First-principles data

r²SCAN run on rhombohedral SnMg2GeO6 [R3, no. 146] finished: ΔE_mix vs. R-3 MgSnO3 and R-3 MgGeO3 = 12.21 meV/atom